## orthorhombic Ir3Ru2NiBa3As6 in F222
r2SCAN+rVV10 results
density of states N(E) averaged over approximately EF ± 0.4 eV: 0.546 states/eV per atom

## trigonal ordered HfSe1.8Te0.2 in P3m1, Sb atom occupying a Se lattice site (site 1 of 9), 1 in 27
rMS-RPBEl results
density of states N(E) averaged over approximately EF ± 0.4 eV: 0.205 states/eV per atom

## tetragonal AlNi4La2P3 in P-4m2, neutral La monovacancy, 30-atom cell
PBEsol results
density of states N(E) averaged over approximately EF ± 0.4 eV: 0.609 states/eV per atom

## hexagonal ZrO in P-62m, Ag atom occupying a Zr lattice site (6-fold site), 1 in 18
r²SCAN results
density of states N(E) averaged over approximately EF ± 0.4 eV: 0.247 states/eV per atom

## AlB2-type WB2 in P6/mmm
MN12-SX results
density of states N(E) averaged over approximately EF ± 0.4 eV: 0.352 states/eV per atom

## cubic AuTi3N in Pm-3m
r²SCAN results
density of states N(E) averaged over approximately EF ± 0.4 eV: 0.645 states/eV per atom
spin polarisation in the vicinity of the Fermi level: 39.46 %
maximum spin magnetic moment on a single atom: 0.272 μ_B

## trigonal ordered Hf0.5Zr0.5Sb0.5As0.5 in P-3m1, Zn atom occupying an As lattice site (next to 6 Zr), 1 in 8
HSE06 results
density of states N(E) averaged over approximately EF ± 0.4 eV: 0.333 states/eV per atom

## monoclinic PtNi4Rh3Ag in Cm
r2SCAN+rVV10 results
density of states N(E) averaged over approximately EF ± 0.4 eV: 1.015 states/eV per atom
spin polarisation in the vicinity of the Fermi level: -49.19 %
maximum spin magnetic moment on a single atom: 1.017 μ_B

## HfZrAl4 in F-43m
rVV10 results
density of states N(E) averaged over approximately EF ± 0.4 eV: 0.384 states/eV per atom

## hexagonal Co12Hf2P7 in P-6
HSE06 results
density of states N(E) averaged over approximately EF ± 0.4 eV: 0.208 states/eV per atom
spin polarisation in the vicinity of the Fermi level: 57.01 %
maximum spin magnetic moment on a single atom: 1.731 μ_B

## monoclinic Cr3Zn2O8 in C2/m
LDA results
density of states N(E) averaged over approximately EF ± 0.4 eV: 0.493 states/eV per atom
spin polarisation in the vicinity of the Fermi level: 100 %
maximum spin magnetic moment on a single atom: 2.232 μ_B

## Co3CuAl4 in P4/mmm
r²SCAN results
density of states N(E) averaged over approximately EF ± 0.4 eV: 0.379 states/eV per atom

## RuB in P-6m2, Mo substituting for Ru, 1 in 18
r2SCAN+SOC results
density of states N(E) averaged over approximately EF ± 0.4 eV: 0.320 states/eV per atom

## monoclinic Sc4GeAsTe2 in P2/m, Sn atom occupying an As lattice site, 1 in 4
PBEsol results
density of states N(E) averaged over approximately EF ± 0.4 eV: 0.319 states/eV per atom

## tetragonal AuPd3La2As4 in P-4m2, neutral La monovacancy, 30-atom cell
HSE12s results
density of states N(E) averaged over approximately EF ± 0.4 eV: 0.309 states/eV per atom

## CaHfCu4Al2 in P-6m2, Ti substituting for Hf, 1 in 4
r²SCAN results
density of states N(E) averaged over approximately EF ± 0.4 eV: 0.422 states/eV per atom